Calculated properties

When Y2CoNiB2N2 [P-4m2] is calculated with TPSS, the atomic volume is 11.3 Å^3/atom.